Within GAM, hexagonal RuAl5Cu2 in P-6m2, #187 (remark: doubtful: it includes the strain energy of another functional's geometry) is found to have a formation enthalpy of 0.10 eV per atom.
rhombohedral Ba4CaTe5 in R-3m, #166 (+3% (0001) biaxial strain, out-of-plane dimension fixed) was studied in PBEsol, where its elastic strain energy equals 15.17 meV/atom and its mean in-plane normal stress in the tension-positive convention equals 1.970 GPa.